First-principles data

xenotime-type lutetium arsenate / r2SCAN (remark: doubtful: it includes the strain energy of another functional's geometry) / energy of formation: -2.61 eV per atom
delafossite LaCuO2 (R-3m) / LDA / energy of formation: -2.56 eV per atom
BaCu2S2 (I4/mmm, tetragonal) / PW91 / energy of formation: -1.04 eV per atom
HfZrTiN3 (I4mm, tetragonal) / SCAN (remark: doubtful: it includes the strain energy of another functional's geometry) / energy of formation: -1.96 eV per atom